First-principles data

1. monoclinic NbS4 (C2/c, no. 15): r²SCAN+rVV10 energy above the convex hull 16 meV atom⁻¹, cohesive energy of the solid 4.58 eV/atom, crystal density 3.27 g cm⁻³; vs measured: NbS4 (amorphous): density = 3.38 g/cm³ (mechanochemically prepared powder, gas pycnometry)